Simulation summary

HSEsol predicts that TaRuNiCu (space group Pmmm, No. 47) has a density of states within about 0.4 eV of the Fermi level of 0.238 states/eV per atom. WC predicts that Ba4NiPt7P12 (space group P-1, No. 2) (remark: doubtful: it includes the strain energy of another functional's geometry) has a formation energy of -0.88 eV per atom. r2SCAN gives Sc2Au3In (space group P-3m1, No. 164) a formation energy of -0.77 eV per atom. r2SCAN gives a neutral Sb vacancy (next to 3 Pt and 1 Sb) in IrPt3Sb8 (space group R-3) (24-atom cell) a mean outward shift of the defect site's first shell of neighbours of 0.077 Å and a largest shift of a host atom of 0.096 Å. PBEsol gives Cu-site Ru (Ru_Cu) in delafossite CuInO2 (1 out of 7) a net spin moment of the cell of 3.074 μB and a largest spin moment on one atom of 1.595 μB. r2SCAN gives the (010) facet of Sr5Ca (space group Pmmn, No. 59) (t_film = 6.2 Å) a work function of 2.64 eV. LDA gives a two-dimensional crystal of Pb2SBr2 (space group Cmcm, No. 63) (1 layer thick) an electron affinity of 3.47 eV. HSE06 predicts that Si-site Cr (Cr_Si) in Ta2Si (space group I4/mcm, No. 140) (1 out of 8) has a density of states within about 0.4 eV of the Fermi level of 0.444 states/eV per atom. HSE06 predicts that Mn substituting for Nb in cubic perovskite BaNbO3 (space group Pm-3m) (12.5% Mn) (remark: doubtful: the cells may be in different spin or electronic states, so their differences needn't come from the stated change) has a density of states within about 0.4 eV of the Fermi level of 0.078 states/eV per atom and a spin polarisation near the Fermi level of 50.82 %. r2SCAN predicts that LiGeBiTe3 (space group P3m1) has a lattice constant a of 4.319 Å and a lattice constant c of 10.79 Å. MACE-MPA-0 (machine-learned potential) predicts that the neutral Mn self-interstitial (Mn_i) in Mn2Cl2BrI (space group Cm, No. 8) (vs. pure elements, 24 atoms/cell) (remark: doubtful: it includes the strain energy of another functional's geometry) has a formation energy of 2.49 eV. PBEsol gives Pb2SnSTeSe (space group Cm, No. 8) an energy of mixing from Pb2SnSTe2 and Pb2SnSSe2 in the P3m1 structure of 13.29 meV/atom.